Computed values

With harmonic transition-state theory on RPBE//rev-vdW-DF2, we obtain for the reaction CO* → C* + O* on Si-terminated NbSi2(10-12) precovered with 11.7 O per nm² (1.53 nm² of surface per periodic cell) (remark: the layer has a lower arrangement that the search missed; the surface itself rearranges; may include a further rebuilding of the surface; any barrier to entering the layer is left out) a decadic logarithm of the reactive sticking coefficient at 300 °C in the absence of blocking by the layer of -2.7. With harmonic transition-state theory on rev-vdW-DF2, we obtain for the reaction IrCp(CO)2* → IrCp(CO)* + CO* on Ir(211) precovered with 5.5 H per nm² (1.82 nm² cell) (remark: this method missed its lab check on clean surfaces' barriers; may be too fast, as any rise to the separated fragments isn't counted) a decadic logarithm of the reactive sticking coefficient at 300 °C in the absence of blocking by the layer of 0.0. With harmonic transition-state theory on RPBE//rev-vdW-DF2, we obtain for the reaction Cu(P(CH3)3)(Cp)* → Cu(P(CH3)3)* + (Cp)* on Al-terminated θ-CuAl2(001) precovered with 6.0 C2H5 per nm² (1.83 nm² of surface per periodic cell) (remark: the saddle has no imaginary mode on a rigid slab; the surface itself rearranges; the layer rearranges into a higher form than its reference, and a lower one may exist; the search may have missed a lower arrangement of the layer; getting through the layer probably has a higher barrier; may be too fast, as any rise to the separated fragments isn't counted) a decadic logarithm of the reactive sticking coefficient at 300 °C in the absence of blocking by the layer of -49.3. With harmonic transition-state theory on RPBE//rev-vdW-DF2, we obtain for the reaction Ni(iPr-dad)2* → Ni(CH3CH(CH3)NCHCHNC(CH3)CH3)(iPr-dad)* + H* on Al/Ni-terminated NiAl(110) precovered with 8.5 H per nm² (1.64 nm² cell, iPr-dad: 1,4-diisopropyl-1,4-diazabutadiene) (remark: any barrier to entering the layer is left out; may be too fast, as any rise to the separated fragments isn't counted) a decadic logarithm of the reactive sticking coefficient at 300 °C in the absence of blocking by the layer of -23.9. With harmonic transition-state theory on rev-vdW-DF2, we obtain for the reaction Al(CH3)2Cl* → Al(CH3)Cl* + CH3* on Al-terminated Al3Ta(110) precovered with 8.6 Cl per nm² (1.4 nm² cell) (remark: this method missed its lab check on clean surfaces' barriers; the layer has a lower arrangement that the search missed; the surface itself rearranges; may include a further rebuilding of the surface; no saddle, and the path may rise further; may be too fast, as any rise to the separated fragments isn't counted) a decadic logarithm of the reactive sticking coefficient at 300 °C in the absence of blocking by the layer of -14.0. With harmonic transition-state theory on r2SCAN+rVV10//rev-vdW-DF2, we obtain for the elementary step CH3CH2I* → CH3CHI* + H* on F-covered Rh(111) with 9.9 preadsorbed F atoms per nm² (1.01 nm² of surface per periodic cell) (remark: the same calculation in rev-vdW-DF2 missed its lab check on clean surfaces' barriers; any barrier to entering the layer is left out; the slab's lower magnetic state isn't used) a decadic logarithm of the reactive sticking coefficient at 300 °C in the absence of blocking by the layer of 0.0. With harmonic transition-state theory on RPBE//rev-vdW-DF2, we obtain for the elementary step Mo(N(CH3)2)4(ads) → Mo(N(CH3)2)3(ads) + N(CH3)2(ads) on an Mo(321) surface precovered by 10.8 H per nm² (1.67 nm² of surface per periodic cell) (remark: may be too fast, as any rise to the separated fragments isn't counted) a decadic logarithm of the reactive sticking coefficient at 300 °C in the absence of blocking by the layer of -16.9. With harmonic transition-state theory on optB88-vdW//rev-vdW-DF2, we obtain for WOCl4* → WCl4* + O* on W-precovered, Si-terminated tetragonal WSi2(112) (18.5 W/nm²) (1.24 nm² of surface per periodic cell) (remark: the same calculation in rev-vdW-DF2 missed its lab check on clean surfaces' barriers; the barrier may be far too high, as the path may not begin at the reactant's lowest pose; the saddle has no imaginary mode on a rigid slab; the layer is metastable; may be too fast, as any rise to the separated fragments isn't counted; further bonds break past the saddle) a common logarithm of the reaction probability per molecule striking the surface from the gas at 300 °C of 0.0. Calculations on the reaction Sc(Me-amd)Cp2* → Sc(Me-amd)(Cp)* + (Cp)* on Al/Sc-terminated Al3Sc(111) precovered with 10.3 Sc per nm² (2.03 nm² cell, Me-amd: N,N'-dimethylacetamidinate) with harmonic transition-state theory on optB88-vdW//rev-vdW-DF2 (remark: the same calculation in rev-vdW-DF2 missed its lab check on clean surfaces' barriers; the path may rise further; only an estimate, as no saddle converged; may be too fast, as any rise to the separated fragments isn't counted) yield a common logarithm of the reaction probability per molecule striking the surface from the gas at 300 °C of 0.0. With harmonic transition-state theory on RPBE//rev-vdW-DF2, we obtain for the reaction SiH3CH3* → SiH2CH3* + H* on Si-terminated Mo3Si(110) precovered with 17.7 Si per nm² (1.35 nm² cell) (remark: the search may have missed a lower arrangement of the layer) a common logarithm of the reaction probability per molecule striking the surface from the gas at 300 °C of -11.8. With harmonic transition-state theory on RPBE//rev-vdW-DF2, we obtain for Si3H8* dissociating to SiH3SiH2SiH2* + H* on Co/Si-terminated CoSi(100) at 3.2 Me-amd/nm² (1.56 nm² cell, Me-amd: N,N'-dimethylacetamidinate) (remark: the layer has a lower arrangement that the search missed) a decadic logarithm of the reactive sticking coefficient at 300 °C in the absence of blocking by the layer of -18.9. Calculations on the reaction RuCl4* → RuCl3* + Cl* on Ru(0001) precovered with 23.6 B per nm² (1.02 nm² cell) with harmonic transition-state theory on r2SCAN+rVV10//rev-vdW-DF2 (remark: the same calculation in rev-vdW-DF2 missed its lab check on clean surfaces' barriers; the layer has a lower arrangement that the search missed; the barrier may be far too high, as the path may not begin at the reactant's lowest pose; the layer rearranges into a higher form than its reference, and a lower one may exist; the search may have missed a lower arrangement of the layer; may be too fast, as any rise to the separated fragments isn't counted; may be bound too weakly, as this method favours another spin) yield a common logarithm of the reaction probability per molecule striking the surface from the gas at 300 °C of 0.0.